First-principles data

1. AlBP₂ (Pmn2₁, No. 31): HSE theoretical smallest direct gap 1.396 eV
2. LiNbOsSn intermetallic (F4̄3m, No. 216): mBEEF cell volume per atom 15 Å³ per atom